First-principles data

| Formula | Symmetry | Functional | Remark | Electron band mass [m₀] |
|---|---|---|---|---|
| Pb4HfZrTi2O12 | I4mm | mBJ | doubtful | 1.24 |
| lithium sodium carbonate | C2/m | DFT (r2SCAN) | - | 0.68 |
| Sb2NbAsO10 | Amm2 | DFT (LDA) | - | 0.44 |
| MgSiO3 | C2/m | DFT (PBEsol) | - | 0.42 |